{"formula": "SbNbC₂", "sg": "#160", "xc": "PBE+D3(BJ)", "computed VBM–CBM gap [eV]": 0.33}
{"formula": "RbTlSnF₆", "sg": "#156", "case": "lattice fixed to that of CsTlSnF₆", "xc": "AM05", "remark": "doubtful", "hole effective mass (harmonic mean over directions) [mₑ]": 2.931}
{"formula": "cubic Laves phase CaRh₂", "case": "under 7.5 GPa", "xc": "PET-OMat-S (machine-learned potential)", "remark": "without LO-TO splitting", "highest phonon wavenumber at q = 0 (without LO–TO splitting) [1/cm]": 286}
{"formula": "InAlO3", "sg": "R32", "xc": "DFT (LDA)", "volume [Å³/atom]": 10.3}
{"formula": "ZrHf₂S₆", "case": "freestanding sheet", "xc": "HSE06@PBE", "computed VBM–CBM gap [eV]": 2.09}
{"formula": "MnPbS₂", "sg": "#12", "xc": "DFT (LDA)", "magnetization M [Bohr magnetons per atom]": 0.00}
{"formula": "HfV₃", "sg": "#47", "case": "lattice fixed to that of HfTi₃", "xc": "TPSS", "computed VBM–CBM gap [eV]": 0.00}
{"formula": "HfSiN2O", "sg": "Cc", "case": "on the lattice of GeSiN2O", "xc": "revPBE", "computed direct band gap [eV]": 3.917}